reaction Ru(cyclo[CCHCHCHCH])(Cp)* → Ru(Cp)* + cyclo[CCHCHCHCH]* on Ru(0001); harmonic transition-state theory on r2SCAN+rVV10//rev-vdW-DF2 (remark: the same calculation in rev-vdW-DF2 missed its lab check on barriers); log10 of the forward rate constant in s⁻¹ (200 °C): 4.5; log10 of the forward rate constant in s⁻¹ (300 °C): 6.0; log10 of the forward rate constant in s⁻¹ (400 °C): 7.1; log10 of the backward rate constant in s⁻¹ (300 °C, per site at unit coverages): 8.7
surface reaction SiHN(CH3)2_ads → N(CH3)2_ads + SiH_ads over Mo(111); harmonic transition-state theory on RPBE//rev-vdW-DF2; log10 of the forward rate constant in s⁻¹ (200 °C): 9.7; log10 of the forward rate constant in s⁻¹ (300 °C): 10.4; log10 of the forward rate constant in s⁻¹ (400 °C): 10.9; log10 of the backward rate constant in s⁻¹ (300 °C, per site at unit coverages): 8.6
the reaction Al(CH3)2Cl2* + Cu* → Al(CH3)Cl2* + Cu(CH3)* on Al-terminated θ-CuAl2(001); harmonic transition-state theory on rev-vdW-DF2 (remark: this method missed its lab check on barriers; the surface itself rearranges); log10 of the forward rate constant in s⁻¹ (200 °C, per site at unit coverages): 2.5; log10 of the forward rate constant in s⁻¹ (300 °C, per site at unit coverages): 4.3; log10 of the forward rate constant in s⁻¹ (400 °C, per site at unit coverages): 5.6; log10 of the backward rate constant in s⁻¹ (300 °C, per site at unit coverages): 3.1
the reaction cyclo[C(CH2CH3)CH2CH2CHCH]* → EtCpH* + H* on Rh(211), EtCpH: 1-ethylcyclopentadiene; harmonic transition-state theory on RPBE//rev-vdW-DF2; log10 of the forward rate constant in s⁻¹ (200 °C): 10.4; log10 of the forward rate constant in s⁻¹ (300 °C): 10.8; log10 of the forward rate constant in s⁻¹ (400 °C): 11.1; log10 of the backward rate constant in s⁻¹ (300 °C, per site at unit coverages): 6.8
cyclo[CH(O)CHCHCHCHCH](ads) + O(ads) → cyclo[CCHCH(O)CHCHCH](ads) + OH(ads) on Ir(211); harmonic transition-state theory on rev-vdW-DF2 (remark: this method missed its lab check on barriers); log10 of the forward rate constant in s⁻¹ (200 °C, per site at unit coverages): -1.5; log10 of the forward rate constant in s⁻¹ (300 °C, per site at unit coverages): 1.0; log10 of the forward rate constant in s⁻¹ (400 °C, per site at unit coverages): 2.7; log10 of the backward rate constant in s⁻¹ (300 °C, per site at unit coverages): 5.1
the reaction AlHBr2* → AlHBr* + Br* on W(110); harmonic transition-state theory on RPBE//rev-vdW-DF2 (remark: the saddle is mainly another motion than the bond's breaking); log10 of the forward rate constant in s⁻¹ (200 °C): 13.0; log10 of the forward rate constant in s⁻¹ (300 °C): 13.1; log10 of the forward rate constant in s⁻¹ (400 °C): 13.0; log10 of the backward rate constant in s⁻¹ (300 °C, per site at unit coverages): 6.6; log10 of the reaction probability per collision from the gas (300 °C): 0.0
reaction Rh(C2H5)(CO)2* + H* → Rh(CO)2* + C2H6* on the Al/Rh-terminated RhAl(110) surface; harmonic transition-state theory on r2SCAN+rVV10//rev-vdW-DF2 (remark: the same calculation in rev-vdW-DF2 missed its lab check on barriers); log10 of the forward rate constant in s⁻¹ (200 °C, per site at unit coverages): 6.6; log10 of the forward rate constant in s⁻¹ (300 °C, per site at unit coverages): 7.7; log10 of the forward rate constant in s⁻¹ (400 °C, per site at unit coverages): 8.5; log10 of the backward rate constant in s⁻¹ (300 °C, per site at unit coverages): 2.4
dissociation of adsorbed Al(N(CH3)2)3 into adsorbed Al(N(CH3)2)2 and N(CH3)2 on Al/Co-terminated CoAl(110); harmonic transition-state theory on rev-vdW-DF2 (remark: this method missed its lab check on barriers; the program warned about an electronic state; the barrier may be far too high, as the path may not begin at the reactant's lowest pose); log10 of the forward rate constant in s⁻¹ (200 °C): 7.0; log10 of the forward rate constant in s⁻¹ (300 °C): 7.8; log10 of the forward rate constant in s⁻¹ (400 °C): 8.5; log10 of the backward rate constant in s⁻¹ (300 °C, per site at unit coverages): 7.2; log10 of the reaction probability per collision from the gas (300 °C): 0.0
loss of one H atom from adsorbed CH3NCH2 to the surface, forming CH3NCH* and H*, on Al-terminated Al3Ti(110); harmonic transition-state theory on optB88-vdW//rev-vdW-DF2 (remark: the same calculation in rev-vdW-DF2 missed its lab check on barriers); log10 of the forward rate constant in s⁻¹ (200 °C): 8.5; log10 of the forward rate constant in s⁻¹ (300 °C): 9.3; log10 of the forward rate constant in s⁻¹ (400 °C): 9.9; log10 of the backward rate constant in s⁻¹ (300 °C, per site at unit coverages): 9.8; log10 of the reaction probability per collision from the gas (300 °C): 0.0
H atom transfer from adsorbed CH2CHCH to the Si-terminated C54-TiSi2(111) surface, leaving CHCHCH*; harmonic transition-state theory on rev-vdW-DF2 (remark: this method missed its lab check on barriers; the surface itself rearranges); log10 of the forward rate constant in s⁻¹ (200 °C): 6.5; log10 of the forward rate constant in s⁻¹ (300 °C): 7.6; log10 of the forward rate constant in s⁻¹ (400 °C): 8.4; log10 of the backward rate constant in s⁻¹ (300 °C, per site at unit coverages): 6.5
the reaction SiI3N(C(CH3)(NCH(CH3)2))(CH(CH3)2)* → SiI2N(C(CH3)(NCH(CH3)2))(CH(CH3)2)* + I* on Ni-terminated δ-Ni2Si(100) (axes b < a < c); harmonic transition-state theory on RPBE//rev-vdW-DF2 (remark: a lower, chelated state may have been missed; further bonds break past the saddle; the reactant is unbound in this method, so this means little); log10 of the forward rate constant in s⁻¹ (200 °C): 11.5; log10 of the forward rate constant in s⁻¹ (300 °C): 11.7; log10 of the forward rate constant in s⁻¹ (400 °C): 11.8
NHN* dissociation to N2* + H* at the (111) surface of copper; harmonic transition-state theory on optB88-vdW//rev-vdW-DF2 (remark: the same calculation in rev-vdW-DF2 missed its lab check on barriers; the saddle is mainly another motion than the bond's breaking); log10 of the forward rate constant in s⁻¹ (200 °C): 9.4; log10 of the forward rate constant in s⁻¹ (300 °C): 10.2; log10 of the forward rate constant in s⁻¹ (400 °C): 10.7; log10 of the backward rate constant in s⁻¹ (300 °C, per site at unit coverages): -6.5
PF_ads → F_ads + P_ads on CoSi2(111), Si-terminated; harmonic transition-state theory on optB88-vdW//rev-vdW-DF2 (remark: the same calculation in rev-vdW-DF2 missed its lab check on barriers); log10 of the forward rate constant in s⁻¹ (200 °C): 9.2; log10 of the forward rate constant in s⁻¹ (300 °C): 9.8; log10 of the forward rate constant in s⁻¹ (400 °C): 10.2; log10 of the backward rate constant in s⁻¹ (300 °C, per site at unit coverages): 3.5
elementary step *H2O + *O → 2 *OH over Pt(111); harmonic transition-state theory on r2SCAN+rVV10//rev-vdW-DF2 (remark: the same calculation in rev-vdW-DF2 missed its lab check on barriers); log10 of the forward rate constant in s⁻¹ (200 °C, per site at unit coverages): 5.3; log10 of the forward rate constant in s⁻¹ (300 °C, per site at unit coverages): 6.4; log10 of the forward rate constant in s⁻¹ (400 °C, per site at unit coverages): 7.2
CCN* → CN* + C* on Si-terminated IrSi(011) (b < a < c setting); harmonic transition-state theory on RPBE//rev-vdW-DF2; log10 of the forward rate constant in s⁻¹ (200 °C): -3.9; log10 of the forward rate constant in s⁻¹ (300 °C): -1.0; log10 of the forward rate constant in s⁻¹ (400 °C): 1.1; log10 of the backward rate constant in s⁻¹ (300 °C, per site at unit coverages): 4.0
reaction Zr(N(CH3)2)4* → Zr(N(CH3)2)3* + N(CH3)2* on Si-terminated ZrSi2(021) (axes c < a < b); harmonic transition-state theory on rev-vdW-DF2 (remark: this method missed its lab check on barriers); log10 of the forward rate constant in s⁻¹ (200 °C): 9.7; log10 of the forward rate constant in s⁻¹ (300 °C): 10.3; log10 of the forward rate constant in s⁻¹ (400 °C): 10.7; log10 of the backward rate constant in s⁻¹ (300 °C, per site at unit coverages): 1.0; log10 of the reaction probability per collision from the gas (300 °C): 0.0
(CH3)3CNH2* dissociation into CH3C(CH3)CH3* + NH2* on the nitrogen-terminated (10-11) surface of ε-TaN; harmonic transition-state theory on r2SCAN+rVV10//rev-vdW-DF2 (remark: the same calculation in rev-vdW-DF2 missed its lab check on barriers; further bonds break past the saddle); log10 of the forward rate constant in s⁻¹ (200 °C): 1.7; log10 of the forward rate constant in s⁻¹ (300 °C): 3.8; log10 of the forward rate constant in s⁻¹ (400 °C): 5.3; log10 of the backward rate constant in s⁻¹ (300 °C, per site at unit coverages): -6.7; log10 of the reaction probability per collision from the gas (300 °C): 0.0
CH3CHC(O)CHCHCHCH* dissociation to CH2CHC(O)CHCHCHCH* + H* at the (111) surface of nickel; harmonic transition-state theory on r2SCAN+rVV10//rev-vdW-DF2 (remark: the same calculation in rev-vdW-DF2 missed its lab check on barriers; close to its periodic image, so may depend on the cell's size); log10 of the forward rate constant in s⁻¹ (200 °C): 8.3; log10 of the forward rate constant in s⁻¹ (300 °C): 9.0; log10 of the forward rate constant in s⁻¹ (400 °C): 9.6; log10 of the backward rate constant in s⁻¹ (300 °C, per site at unit coverages): 6.2
reaction H2* + O* → OH* + H* on Si-terminated hexagonal MoSi2(10-11); harmonic transition-state theory on RPBE//rev-vdW-DF2; log10 of the forward rate constant in s⁻¹ (200 °C, per site at unit coverages): -0.5; log10 of the forward rate constant in s⁻¹ (300 °C, per site at unit coverages): 1.2; log10 of the forward rate constant in s⁻¹ (400 °C, per site at unit coverages): 2.3; log10 of the backward rate constant in s⁻¹ (300 °C, per site at unit coverages): 2.7
SiH2I2* → SiH2I* + I* on the Si-terminated tetragonal WSi2(112) surface; harmonic transition-state theory on RPBE//rev-vdW-DF2 (remark: the reactant is unbound in this method, so this means little); log10 of the forward rate constant in s⁻¹ (200 °C): 9.4; log10 of the forward rate constant in s⁻¹ (300 °C): 9.9; log10 of the forward rate constant in s⁻¹ (400 °C): 10.3